Simulation summary

VCoSi (space group P6$_{3}$mc) / PBEsol / density of states within about 0.4 eV of the Fermi energy: 0.626 states/eV per atom